Computed values

crystal; space group; case; functional; remark; result; measured
CrTi3MoN5; I4mm; -; DFT-PBEsol; not the ground state; "theoretical density 6.491 g/cm3; nearest-neighbor distance averaged over all atoms 2.056 angstrom; unit cell dimension a 2.964 angstrom; c 21.06 angstrom; mean Mo-site bond distance (CN = 6) 2.119 angstrom"; -
rock-salt SrS; Fm-3m; -; DFT-PBE; -; "theoretical density 3.565 g/cm3; nearest-neighbor distance averaged over all atoms 3.032 angstrom; unit cell dimension a 6.064 angstrom; mean Sr-site bond distance (CN = 6) 3.032 angstrom"; density = 3.7 g/cm³ (NaCl type), a = 6.008 Å (NaCl type)
SnIn4Pd3; No. 99; -; PBE+D3(BJ); -; "theoretical density 9.388 g/cm3; nearest-neighbor distance averaged over all atoms 2.845 angstrom; unit cell dimension a 3.215 angstrom; c 15.36 angstrom; average distance from the Pd site to its first coordination shell 2.990 angstrom"; -
SiZrTa2O8; No. 115; -; DFT-PBE; -; "theoretical density 7.797 g/cm3; nearest-neighbor distance averaged over all atoms 2.005 angstrom; unit cell dimension a 3.526 angstrom; c 10.44 angstrom; mean Si-site bond distance (CN = 4) 2.002 angstrom"; -
ZrPbAg2S4; No. 12; -; DFT-PBEsol; -; "theoretical density 6.042 g/cm3; nearest-neighbor distance averaged over all atoms 2.627 angstrom; unit cell dimension a 13.61 angstrom; b lattice parameter 3.743 angstrom; c 7.251 angstrom; lattice parameter β (conventional cell) 107.0 degrees"; -
FeCl2; P42/mnm; -; DFT-PBE; not the ground state; "theoretical density 3.344 g/cm3; nearest-neighbor distance averaged over all atoms 2.439 angstrom; unit cell dimension a 5.939 angstrom; c 3.569 angstrom; mean Cl-site bond distance (CN = 3) 2.472 angstrom"; FeCl2 (CdCl2 type, R-3m): density = 3.16 g/cm³ (artificial material)
NaGe5; No. 113; -; DFT-r2SCAN; -; "theoretical density 5.177 g/cm3; nearest-neighbor distance averaged over all atoms 2.541 angstrom; unit cell dimension a 5.618 angstrom; c 7.848 angstrom; average distance from the Ge site to its first coordination shell 2.698 angstrom"; -
Mg2CdZnO4; C2/m; -; DFT-PBEsol; -; "theoretical density 5.787 g/cm3; nearest-neighbor distance averaged over all atoms 2.107 angstrom; unit cell dimension a 5.349 angstrom; b lattice parameter 9.260 angstrom; c 10.24 angstrom; lattice parameter β (conventional cell) 99.74 degrees"; -
InTlS3; No. 160; -; PBE+D3(BJ); -; "theoretical density 6.174 g/cm3; nearest-neighbor distance averaged over all atoms 2.612 angstrom; unit cell dimension a 3.870 angstrom; c 25.84 angstrom; average distance from the S site to its first coordination shell 2.711 angstrom"; -
ordered BaAgP0.5Sb0.5; No. 187; -; DFT-PBEsol; -; "theoretical density 6.401 g/cm3; nearest-neighbor distance averaged over all atoms 2.923 angstrom; unit cell dimension a 4.635 angstrom; mean Sb-site bond distance (CN = 3) 2.676 angstrom"; -
antifluorite potassium selenide; -; -; DFT (LDA); -; "theoretical density 2.508 g/cm3; nearest-neighbor distance averaged over all atoms 3.233 angstrom; unit cell dimension a 7.467 angstrom; mean Se-site bond distance (CN = 8) 3.233 angstrom"; density = 2.29 g/cm³, a = 7.691 Å (fluorite or antifluorite)
C15 Co2Nb; -; (001) in-plane biaxial strain of +1%; DFT-PBE; -; "theoretical density 9.137 g/cm3; nearest-neighbor distance averaged over all atoms 2.507 angstrom; minimum distance from Nb to its nearest neighbors 2.769 angstrom; longest center-to-vertex distance in the Nb coordination polyhedron 2.920 angstrom; out-of-plane strain normal to (001) -0.930 %"; -
ZrAl2BaO6; No. 121; -; DFT-PBE; -; "theoretical density 5.667 g/cm3; nearest-neighbor distance averaged over all atoms 2.038 angstrom; unit cell dimension a 5.386 angstrom; c 7.647 angstrom; mean Ba-site bond distance (CN = 20) 2.963 angstrom"; -
Nb3Pb; Pm-3m; -; DFT-PBEsol; -; "theoretical density 10.86 g/cm3; nearest-neighbor distance averaged over all atoms 2.973 angstrom; unit cell dimension a 4.204 angstrom; mean Pb-site bond distance (CN = 12) 2.973 angstrom"; -
purple plague (AuAl2); No. 225; -; DFT-PBEsol; -; "theoretical density 7.715 g/cm3; nearest-neighbor distance averaged over all atoms 2.598 angstrom; unit cell dimension a 6.000 angstrom; mean Al-site bond distance (CN = 4) 2.598 angstrom"; density = 7.71 g/cm³ (fcc, X-ray density from lattice constant), a = 6 Å (face-centred cubic)
VTaC2; No. 166; -; DFT-PBEsol; -; "theoretical density 10.74 g/cm3; nearest-neighbor distance averaged over all atoms 2.129 angstrom; unit cell dimension a 3.049 angstrom; c 14.74 angstrom; mean V-site bond distance (CN = 6) 2.110 angstrom"; -